La3Pd8Zn3 (No. 12) / DFT-r2SCAN / real part of the relative permittivity at 633 nm -0.22 / imaginary part of the dielectric function at 633 nm 17
Ba14Sn3As12 (No. 146) / r2SCAN with spin–orbit coupling / valence-band spin splitting 7 meV / α (VB spin splitting) 0.16 eV Å / conduction band spin-splitting energy 12 meV / linear spin-splitting coefficient of the conduction band 0.10 eV Å